Crystal, Space group, Case, Method, Remark, Result
trigonal RbPbIrBr₆, "P3̄1c, No. 163", -, r2SCAN+rVV10, -, field gradient Vzz (Ir) 1.74 ×10²¹ V/m²; field gradient's asymmetry (Ir) 0.00; quadrupole coupling size (Ir) 34.2 MHz; highest NQR line (Ir) 17.1 MHz
hexagonal molybdenum sulfide selenide (MoSeS), "P6̄m2, No. 187", -, r2SCAN+SOC, "The undoped crystal's own electrons and holes change the coefficient by 10 μV/K or more up to 10¹⁸ per cm³ at 600 K and up to 10¹⁹ at 900 K, and the second set's often at heavier doping and lower temperature too. Those values hang on the gap, and on giving electrons and holes the same relaxation time. r2SCAN usually makes a gap too narrow. HSE06 gives these bands a gap of 0.97 eV", undoped conductivity over relaxation time (300 K) 1.1e-05 ×10¹⁸ per Ω m s
RuPdPt2, P4/mmm, -, r²SCAN, -, field gradient Vzz (Pt) 0.29 ×10²¹ V/m²; field gradient's asymmetry (Pt) 0.00
triclinic Li₃ScTi₂S₆, "P1̄, No. 2", -, r2SCAN shifted to the HSE06 gap, -, refractive index at 589 nm 1.53
hexagonal CoAgZn₆, "P6̄m2, No. 187", -, r2SCAN+SOC, -, magnetic anisotropy constant 0.11 MJ/m³; magnetic anisotropy energy 0.075 meV per magnetic atom
triclinic Na₂PdIrF₈, "P1̄, No. 2", -, r²SCAN, -, "sizes of spin moments (with spin-orbit coupling, Ir) 0.31 μB; net spin moment (with spin-orbit coupling) 0.61 μB per formula unit"
AlO₀.₆N₀.₆ on top of 4H-SiC, -, -, r²SCAN, a learned potential made the glass, insulator density 3.007 g/cm³; insulator's optical permittivity 3.534
monoclinic barium orthotitanate, -, "Ba self-interstitial, under the most favorable growth conditions for the defect", r2SCAN with HSE06 band edges, further charges may be stable, formation energy with Fermi level at valence band top (charge +2) -5.19 eV; formation energy with Fermi level at valence band top (charge +1) -0.96 eV; formation energy with Fermi level at valence band top (charge 0) 4.43 eV